- AsS2 (space group C2, #5): r2SCAN+rVV10 and r2SCAN largest shear thickness coupling k2 17.3 %, largest clamped film e31f 0.68 C/m², largest harvesting figure 3.2 GPa